Simulation summary

Formula & Space group & Case & Theory & Remark & Result \\
\hline
MgAgGaSe$_{3}$ & Cm & substitutional I on the Se site (next to 1 Ag, 2 Ga and 1 Mg), 8.33% I doping & LDA & - & calculated gap between filled and empty levels 0.000 eV \\
RbBr$_{2}$Cl & P$\bar{1}$ & substitutional Se on the Br site (4-fold site), 1-in-12 replacement & r2SCAN+SOC & - & calculated gap between filled and empty levels 0.909 eV \\
Ti$_{3}$SeO$_{8}$ & P1 & substitutional N on the O site (site 3 of 8), 1-in-24 replacement & PBEsol & - & calculated gap between filled and empty levels 0.587 eV \\
Rb$_{2}$PtTe$_{2}$ & C2/m & substitutional Bi on the Pt site, 1-in-7 replacement & DD-PBE0 & - & calculated gap between filled and empty levels 0.947 eV; net spin moment of the cell 1 μB; largest spin moment on one atom 0.346 μB \\
In2TeS & Pmn21 & neutral S-on-In antisite (next to 1 In, 1 S and 2 Te), 32-atom cell & WC & - & calculated gap between filled and empty levels 0.000 eV \\
delafossite CuInO$_{2}$ & - & substitutional Mo on the In site, 1-in-7 replacement & AM05 & - & calculated gap between filled and empty levels 0.000 eV \\
KGeCl3 & P-1 & neutral Cl vacancy (2-fold site), 30-atom cell & DD-RSH-CAM & - & calculated gap between filled and empty levels 3.566 eV; net spin moment of the cell 1 μB; largest spin moment on one atom 0.312 μB \\
ordered InP$_{0.625}$Sb$_{0.375}$ & Pm & substitutional As on the Sb site (site 1 of 3), 1-in-6 replacement & HSE06 & - & calculated gap between filled and empty levels 0.190 eV \\
GdAlO$_{3}$ perovskite & Pnma & substitutional Ni on the Al site, 1-in-8 replacement & DD-PBE0 & - & calculated gap between filled and empty levels 2.897 eV; net spin moment of the cell 57 μB; largest spin moment on one atom 6.932 μB \\
In$_{4}$Ga$_{3}$As$_{4}$Sb$_{3}$ & R3m & - & HSE06 & - & calculated gap between filled and empty levels 0.000 eV \\
8H-SiC & - & substitutional Zn on the Si site (site 4 of 4), 3.12% Zn doping & HSE06 & - & calculated gap between filled and empty levels 0.000 eV \\
La$_{2}$Se$_{3}$ & P2$_{1}$/m & neutral vacant Se site (6-fold site), 30 atoms/cell & PBEsol & - & calculated gap between filled and empty levels 0.000 eV \\
La$_{2}$ScFeO$_{6}$ & P$\bar{1}$ & neutral O self-interstitial, 30 atoms/cell & HISS & not the ground state & calculated gap between filled and empty levels 4.368 eV; net spin moment of the cell 15 μB; largest spin moment on one atom 4.214 μB \\
KUO$_{3}$ & Pm$\bar{3}$m & substitutional Mo on the U site, 1-in-7 replacement & HSE06 & - & calculated gap between filled and empty levels 1.593 eV; net spin moment of the cell 7 μB; largest spin moment on one atom 1.072 μB \\
FeGa$_{3}$ & P4$_{2}$/mnm & substitutional Pb on the Ga site (2-fold site), 8.33% Pb doping & HSE06 & doubtful: the run may have ended in a false, metastable or unconverged electronic or spin state & calculated gap between filled and empty levels 0.000 eV; net spin moment of the cell 0.999 μB; largest spin moment on one atom 1.328 μB \\
ordered Hg$_{0.5}$Zn$_{0.5}$Se$_{0.25}$Te$_{0.75}$ & Pm & substitutional Cl on the Se site (site 1 of 2), 1-in-4 replacement & LDA & - & calculated gap between filled and empty levels 0.000 eV \\
orthorhombic AgCNS & - & substitutional Mg on the Ag site, 1-in-8 replacement & HSE06 & - & calculated gap between filled and empty levels 1.230 eV; net spin moment of the cell 1 μB; largest spin moment on one atom 0.122 μB \\
InSb & - & - & B3LYP & - & calculated gap between filled and empty levels 0.731 eV \\
Sc$_{6}$ZnGeN$_{8}$ & P$\bar{4}$2m & substitutional C on the N site (next to 1 Ge and 3 Sc), 1-in-16 replacement & SOGGA & - & calculated gap between filled and empty levels 0.274 eV \\
stannite Cu2CdSnS4 & I-42m & Mn substituting for Cu, 1 in 8 & r2SCAN & doubtful: the moment doesn't fit the electron count, so bands are partly filled on this k-mesh & calculated gap between filled and empty levels 0.000 eV \\
Li2VGeO5 & P4/nmm & Sn substituting for Ge, 1 in 4 & HSE06 & - & calculated gap between filled and empty levels 3.325 eV; net spin moment of the cell 4 μB; largest spin moment on one atom 0.776 μB \\
ordered Ga$_{0.875}$Al$_{0.125}$As$_{0.875}$Sb$_{0.125}$ & R3m & neutral Al self-interstitial, 48 atoms/cell & PBEsol & - & calculated gap between filled and empty levels 0.000 eV \\
CuGaCr4S8 & F-43m & - & LDA & not the ground state; doubtful: the moment doesn't fit the electron count, so bands are partly filled on this k-mesh & calculated gap between filled and empty levels 0.000 eV \\
LiAlSi & F$\bar{4}$3m & substitutional As on the Si site, 1-in-16 replacement & r2SCAN+SOC & - & calculated gap between filled and empty levels 0.000 eV \\